Calculations on the N primary knock-on atom (PKA) in trisilicon tetranitride (beta-Si3N4, struck atom on a threefold rotation axis, 3 bonds to Si, simulation box of 182 atoms at 0 K, pushed away from one bonding partner at approx. 3° to the bond line, 58° from the vector to a bonded atom, polar angle 92° from c, N atom 2.5 Å ahead and 1.2 Å off the recoil line) with r²SCAN molecular dynamics yield a maximum PKA displacement at a recoil energy of 11.9 eV of 1.78 angstrom, a maximum PKA displacement at a recoil energy of 14.3 eV of 2.25 angstrom, a maximum PKA displacement at a recoil energy of 15.7 eV of 2.40 angstrom and a maximum PKA displacement at a recoil energy of 17.2 eV of 3.18 angstrom.
With r²SCAN molecular dynamics, we obtain for the O primary knock-on atom (PKA) in magnesium monoxide (Fm-3m, cubic) ([0.59 -0.85 -1] recoil in a 184-atom cell at 0 K, 6-fold Mg coordination, launched 46° from the vector to a bonded neighbour, initial line of flight passing 0.8 Å from the Mg atom 3.5 Å ahead) a maximum PKA displacement at a recoil energy of 32.6 eV of 2.86 angstrom and a maximum PKA displacement at a recoil energy of 35.7 eV of 3.11 angstrom.
With r²SCAN molecular dynamics, we obtain for the Si primary knock-on atom (PKA) in elemental silicon (Fd-3m, cubic) ([1 0.28 0.54] recoil in a 144-atom cell at 0 K, 4-fold Si coordination, launched 26° from the vector to a bonded neighbour, initial line of flight passing 1.0 Å from the Si atom 2.1 Å ahead) a maximum PKA displacement at a recoil energy of 18.8 eV of 2.78 angstrom and a maximum PKA displacement at a recoil energy of 20.6 eV of 2.86 angstrom.